Computed values

Task: estimate the ωB97X-D3(BJ) result for the transition state of the gas-phase oxidative addition Rh(acac)(cod) + NH3 → RhH(acac)(NH2)(cod) (singlet path; acac: acetylacetonate, cod: 1,5-cyclooctadiene).
Answer: length of the N-H bond being cleaved 1.60 Å, bond order (Mayer) of the N–H bond undergoing cleavage 0.38, Rh···N separation in the nascent bond 2.04 Å, Rh–N Mayer bond order (forming bond) 0.64, Rh···H separation in the nascent bond 1.55 Å and Rh–H Mayer bond order (forming bond) 0.60

Q: What does transition-state theory on r2SCAN+rVV10 give for the reaction [C4H10O3P]* + Mo(CO)6 → [C4H10O3P]Mo(CO)5* + CO at a full inhibitor layer of butylphosphonic acid (bound by BuPO3H2 + OH* → PC4H10O3* + H2O; 5.4 per nm²), less one molecule per cell, on amorphous Al2O3 with 7.2 OH per nm² (1.11 nm² cell, gas at 10 Pa) (remark: not checked against measurements; no saddle was found; one patch of a glass that a learned potential made; the products lie above the transition state; the reference layer relaxed to a lower form; the slab has a lower form; with estimated vibrations)?
A: The log10 of the reactive sticking coefficient at 250 °C is -16.4.

Q: What does r2SCAN give for interstitial C at the coincidence interface of Al3Sc(111) with Ta-terminated WC-type TaN(0001) (one solute atom per 0.87 nm², matched at 1:4 surface cells, rotated by 0°, TaN strained by -1.6% and -1.6%) (remark: this method missed its lab check; an idealized interface, with no sites tried inside the TaN; a lower, rearranged form isn't counted; the host has moments that may be an artifact; the conductor would break within itself first)?
A: The Rice-Wang change in work of separation per solute atom, solute on the Al3Sc fracture surface (negative if embrittling) is -0.03 eV and the segregation-induced change in W_sep per unit area (solute staying on the Al3Sc fracture surface) is -0.01 J/m^2.

Q: What does ωB97M-V//ωB97X-D3(BJ) give for the dissociation of MoH(CO)5⁻ into Mo(CO)5⁻ and H in the gas phase (remark: not checked against measurements; far from the other functionals)?
A: The fragmentation energy at 0 K is 2.86 eV.

Task: estimate the r2SCAN ΔSCF on r2SCAN+rVV10 geometries result for a Cl atom (bonded to Si of the surface; one of 3 alike) of reacted PCl3 (split into P (on Si) and 3 × Cl (on Si)) on bare Si(100), with buckled dimers (p(2×2)) (coverage 0.85 per nm²) (remark: not checked against measurements; other products may be lower).
Answer: EB(Cl 2p3/2) − EB(Cl 2p3/2, Cl bonded to P in PCl3 gas) -2.36 eV, Cl 2p3/2 CLS in the initial-state approximation, relative to Cl bonded to P in isolated PCl3 molecules -0.59 eV and final-state relaxation contribution to the Cl 2p3/2 chemical shift from chlorine bonded to phosphorus in the free PCl3 molecule -1.77 eV

Task: estimate the r2SCAN+rVV10 result for single Ag atom on freestanding 1H-MoS2 monolayer with two adjacent S vacancies in the top S layer (adsorption site on approach from below) (remark: this method missed its lab check).
Answer: z − z_mid, with z_mid the mid-plane of the sheet -3.45 Å

Task: estimate the rev-vdW-DF2 result for SiBr4 on clean Ru(0001) (coverage 0.99 per nm², reacted: split into SiBr (on Ru) and 3 × Br (on Ru), 3 Br-Si bonds opened) (remark: the same calculation in r2SCAN+rVV10 missed its lab check; other products may be lower).
Answer: reactive adsorption energy E_ads vs. gas-phase adsorbate (more negative = stronger binding) -5.88 eV

Q: What does r2SCAN+rVV10 give for an unsupported 8-cation-layer (011) slab cleaved from ferroelectric o-HfO2 (Pca21) (polar axis along c, 2 H2O adsorbed on each surface and 1 H⁺ transferred from the positive to the negative surface per 37 Å² cell) (remark: the same calculation in HSE06 missed its lab check; sensitive to the arrangement of H; the k-mesh can miss a band edge)?
A: The ionisation energy from the bulk band edge (polarisation's positive face) is 7.45 eV and the ionisation potential from the bulk valence band maximum at the negatively polarised face is 6.07 eV.

Task: estimate the r2SCAN+rVV10 result for an unsupported 7-cation-layer (001) slab cleaved from ferroelectric o-Hf0.5Zr0.5O2 (Pca21) (c-axis bulk polarization, alternating hafnium and zirconium planes, uncovered surfaces, face polarity assigned as cut) (remark: not checked against measurements; the film left that phase as it relaxed, and what it became depends on the search).
Answer: separation of cation layers 1 and 2 (layer 1 at the face with positive polarization charge) 2.705 Å, separation of cation layers 2 and 3 (layer 1 at the face with positive polarization charge) 2.665 Å, separation of cation layers 3 and 4 (layer 1 at the face with positive polarization charge) 2.646 Å, separation of cation layers 4 and 5 (layer 1 at the face with positive polarization charge) 2.641 Å, separation of cation layers 5 and 6 (layer 1 at the face with positive polarization charge) 2.656 Å and separation of cation layers 6 and 7 (layer 1 at the face with positive polarization charge) 2.645 Å

Task: estimate the r2SCAN+rVV10 result for a shorted capacitor of wurtzite AlN (0001) between N-ended TiN(111) electrodes (8 cation planes thick, rock-salt TiN strained to fit the film, abrupt single-domain model) (remark: not checked against measurements).
Answer: lower principal epitaxial strain of the electrode on the film (tensile positive) 3.9 % and maximum in-plane principal strain applied to the electrode to match the film (positive for tension) 3.9 %

Q: What does r2SCAN ΔSCF give for an In atom (neighbours O at 2.20, 2.23, 2.23, 2.25, 2.30 and 2.44 Å; H at 1.88 Å; nearest metal Zn at 3.08 Å; 1.88 Å from the defect) at interstitial H (charge -1; as H on metal; nearest metals In at 1.9 Å, In at 1.9 Å, In at 2.5 Å, In at 2.8 Å and Zn at 3.3 Å) in amorphous mixed oxide of indium, gallium and zinc in the atomic proportions 5:1:3 (remark: not checked against measurements; a learned potential made the glass; usually not the lowest form at this charge; without the cell's charged background, about 0.2 eV higher per unit of positive charge)?
A: The EB(In 3d) − ⟨EB(In 3d, defect-free film)⟩ is -0.18 eV.

Task: estimate the r2SCAN+rVV10 result for layered hexagonal (held flat) Al0.83Sc0.17N with In on 16.7% of the cation sites (stress-free, one quasi-random Al32Sc8In8N48 cell).
Answer: volume/cation 22.30 Å^3 and axial ratio c/a 1.277